DFT results

| formula | space group | system | theory | remark | result | observed |
|---|---|---|---|---|---|---|
| Ga2Al6N7P | P3m1 | neutral Al(Ga) (next to 4 N), 48-atom supercell, referenced to the pure elements | r²SCAN+SOC | doubtful: it includes the strain energy of another functional's geometry | E_form -1.90 eV | - |
| Ca2CuGa3Al4 | P-4m2 | neutral Ga(Al) (site 1 of 3), 30-atom supercell, referenced to the pure elements | PET-MAD-S 1.6 (machine-learned potential) | - | E_form 0.02 eV | - |
| Cd2HgSeTe2 | Cm | neutral Te vacancy (next to 2 Cd and 2 Hg), 36-atom cell | HSE06 | - | calculated widest DOS gap near the Fermi level EF 1.390 eV; calculated highest occupied to lowest unoccupied eigenvalue gap 1.390 eV | - |
| ScSiSe3 | R-3 | atomically thin sheet, 2 ML | r²SCAN | - | conduction-band effective mass 0.61 m0 | - |
| CoPbO6At | P312 | - | PBEsol | - | minimum optical phonon frequency ω_min at the Γ point (imaginary modes negative) 74.64 cm^-1 | - |
| W3MoS3Se5 | Pm | Nb(Mo), 1 of 4 replaced | HSE06 | doubtful: it includes the strain energy of another functional's geometry | substitution energy E_sub -0.63 eV | - |
| Li2CoSnS4 | Pc | Bi substituting for Co, 1 in 4 | r²SCAN+rVV10 | doubtful: it includes the strain energy of another functional's geometry | substitution energy E_sub 1.74 eV | - |
| MgCdSSe | Pmc21 | (010) facet, film thickness 14.4 Å | r²SCAN+D4 | - | calculated electronic band gap 2.28 eV | - |
| FrLiHgSe2 | I-4m2 | (100) facet, film thickness 6.6 Å | HSE03 | - | calculated electronic band gap 1.57 eV | - |
| BaSr2S3 | P-3m1 | neutral Va(Ba), 24-atom host supercell | r²SCAN | - | mean outward relaxation of the nearest neighbours around the defect 0.131 Å; largest host-atom relaxation distance 0.132 Å | - |
| VCr5 | Cmmm | (010) surface, 12.0 Å film | r²SCAN+rVV10 | - | work function 4.97 eV | - |
| ordered Sn0.8Ge0.2Te | I4 | (100) facet, film thickness 14.7 Å | LDA | - | electron affinity (EA) 4.06 eV | - |
| Sc2RuIn | P4/mmm | (110) facet, film thickness 4.6 Å | r²SCAN | - | work function 4.06 eV | - |
| RhCo | I41/amd | (100) surface, 3.6 Å film | r²SCAN | - | E_surf 2.21 J m⁻² | - |
| BeP2 | P41212 | (001) facet, film thickness 4.2 Å | HSEsol | - | ionization potential 5.92 eV | - |
| ordered CdS0.8Se0.2 | I-4 | - | SevenNet-0+D3(BJ) (machine-learned potential) | - | volume per atom 25.9 Å³/atom | - |
| CaMgP2Te3Se3 | P1 | - | PBE0 | doubtful: it includes the strain energy of another functional's geometry | ΔE_mix vs. R3 CaMgP2Se6 and R3 CaMgP2Te6 6.842 meV/atom | - |
| Mo2OsTe4 | P-1 | - | HSE06 | - | harmonic mean of the directional hole effective masses 0.464 m0 | - |
| Ag2CuSnSe4 | I-42m | (100) facet, film thickness 14.2 Å | r²SCAN+D3(BJ) | - | mean density of states in a window of roughly ±0.2 eV centred on EF 0.486 states/eV per atom | - |
| cubic SrTiO3 | Pm-3m | Si(O), 1 of 24 replaced | HSE06 | doubtful | calculated widest DOS gap near the Fermi level EF 1.292 eV | undoped SrTiO3 (Pm-3m): band gap 3.2 eV (bulk) |
| CuIn | I4/m | (100) facet, film thickness 9.4 Å | HSE06 | - | calculated electronic band gap 0.00 eV | - |
| V5Al4 | I4/mmm | (110) surface, 12.2 Å film | r²SCAN | - | mean density of states in a window of roughly ±0.2 eV centred on EF 0.653 states/eV per atom | - |
| MgScRhIn3 | Pmma | Hf substituting for Sc, 1 in 4 | r²SCAN | - | substitution energy E_sub 1.22 eV | - |
| TiAl | R-3m | - | r²SCAN+D3(BJ)-ATM | - | E_f -0.09 eV atom⁻¹ | TiAl (P4/mmm): formation enthalpy -75 kJ/mol (298 K) |